DFT results

When Cd5S2Se2Te (space group I-4m2) (-4.5% uniaxial strain along [001]) is calculated with PBEsol+D3, the lowest zone-centre optic mode frequency (negative when imaginary) is 15.35 cm^-1.
We ran PET-MAD-S 1.6 (machine-learned potential) on Cd5Mg3S7Se (space group R3m) and found that its lowest zone-centre optic mode frequency (negative when imaginary) is 21.35 cm^-1.
When a two-dimensional structure of HfSeO (strained +1% along both in-plane axes) is calculated with r2SCAN, the lowest zone-centre optic mode frequency (negative when imaginary) is 128.7 cm^-1.
We ran PBEsol on antifluorite Li2Te (at p = 6 GPa) and found that its lowest zone-centre optic mode frequency (negative when imaginary) is 339.4 cm^-1, its average ε_∞ is 5.349, its isotropically averaged refractive index n(λ → ∞) is 2.313 and its n_e − n_o is 0.000.
We ran MACE-MPA-0 (machine-learned potential) on rutile SnO2 (space group P42/mnm) (+1.6% biaxial strain in the (001) plane) and found that its lowest zone-centre optic mode frequency (negative when imaginary) is 125.1 cm^-1.
When BiGaPSb (space group Pmm2) is calculated with PET-OMAD-S (machine-learned potential), the lowest zone-centre optic mode frequency (negative when imaginary) is 48.84 cm^-1.
We ran PBE on B2 NiMn (space group Pm-3m) (-2% biaxial strain in the (001) plane) and found that its lowest zone-centre optic mode frequency (negative when imaginary) is 235.3 cm^-1.
We ran PET-OMat-S (machine-learned potential) on δ-FeSe and found that its lowest zone-centre optic mode frequency (negative when imaginary) is 64.05 cm^-1.
When CdZnSe2 (space group P3m1) is calculated with BLYP, the lowest zone-centre optic mode frequency (negative when imaginary) is 44.47 cm^-1.
When Co3Ni4Cu (space group P3m1) is calculated with EAM (force field), the lowest zone-centre optic mode frequency (negative when imaginary) is 49.11 cm^-1.
We ran PBEsol on FeSeS (space group Pmn2_1) (-1.2% isotropic strain within the (100) plane) and found that its lowest zone-centre optic mode frequency (negative when imaginary) is 166.9 cm^-1.
When Ta3Sb2 (space group R-3m) is calculated with MACE-MPA-0 (machine-learned potential), the lowest zone-centre optic mode frequency (negative when imaginary) is 31.79 cm^-1.
We ran PBE on L21 Ni2ZnGe (at p = 1.5 GPa) and found that its lowest zone-centre optic mode frequency (negative when imaginary) is 139.4 cm^-1.
When Pb2CoMgO4 (space group P4/mmm) is calculated with MACE-MPA-0 (machine-learned potential) (remark: doubtful: it relaxed to a cell whose proportions differ from the given one's by over 8%), the lowest zone-centre optic mode frequency (negative when imaginary) is -115.1 cm^-1.
We ran r2SCAN on InGaP2 (space group R3m) (keeping the InGaAs2 lattice) and found that its lowest zone-centre optic mode frequency (negative when imaginary) is 73.87 cm^-1.
When CdO (space group F-43m) (+2% biaxial strain in the (110) plane) is calculated with LDA, the lowest zone-centre optic mode frequency (negative when imaginary) is 329.4 cm^-1.
We ran EAM (force field) on AgCo2Ni (space group P4mm) and found that its lowest zone-centre optic mode frequency (negative when imaginary) is 97.84 cm^-1.
When cuprite (Cu2O) is calculated with revPBE+D3(BJ), the lowest zone-centre optic mode frequency (negative when imaginary) is 63.24 cm^-1.
When Hf2Mo5N7 (space group C2/m) is calculated with PBE, the lowest zone-centre optic mode frequency (negative when imaginary) is -101.5 cm^-1.
When MgHgZnS3 (space group P3m1) is calculated with PBEsol, the lowest zone-centre optic mode frequency (negative when imaginary) is 31.33 cm^-1.
We ran MACE-MPA-0 (machine-learned potential) on Cd6S4TeSe (space group R3) and found that its lowest zone-centre optic mode frequency (negative when imaginary) is 37.80 cm^-1.
When GeSi7 (space group P-4m2) is calculated with r2SCAN, the lowest zone-centre optic mode frequency (negative when imaginary) is 104.9 cm^-1.
We ran PET-OMat-S+D3(BJ) (machine-learned potential) on ScBiSe2Te (space group R3m) and found that its lowest zone-centre optic mode frequency (negative when imaginary) is 49.39 cm^-1.
When cubic Mg2Sn is calculated with LDA, the lowest zone-centre optic mode frequency (negative when imaginary) is 196.4 cm^-1.
We ran PET-MAD-S 1.6 (machine-learned potential) on TaVSe5 (space group C2/m) and found that its lowest zone-centre optic mode frequency (negative when imaginary) is -37.48 cm^-1.
When ZrS2O6 (space group Pa-3) is calculated with MACE-MPA-0 (machine-learned potential), the lowest zone-centre optic mode frequency (negative when imaginary) is 57.57 cm^-1.
When TaWMoN3 (space group Amm2) is calculated with PET-MAD-S 1.6 (machine-learned potential), the lowest zone-centre optic mode frequency (negative when imaginary) is 93.85 cm^-1.
When Hg3S2Se (space group P3m1) is calculated with Stillinger-Weber (force field), the lowest zone-centre optic mode frequency (negative when imaginary) is 42.12 cm^-1.
When RbRu2O6 (space group Fd-3m) is calculated with PET-OMat-S (machine-learned potential), the lowest zone-centre optic mode frequency (negative when imaginary) is 24.45 cm^-1.
We ran SevenNet-l3i5 (machine-learned potential) on SnTeO5 (space group Amm2) and found that its lowest zone-centre optic mode frequency (negative when imaginary) is 37.38 cm^-1.
We ran Tersoff (force field) on 4H-Ge (+2.4% isotropic strain within the (0001) plane) and found that its lowest zone-centre optic mode frequency (negative when imaginary) is 71.84 cm^-1.
We ran r2SCAN+D3(BJ) on CSi3O8 (space group C2/m) and found that its lowest zone-centre optic mode frequency (negative when imaginary) is -463.8 cm^-1, its average ε_∞ is 3.936 and its isotropically averaged refractive index n(λ → ∞) is 1.984.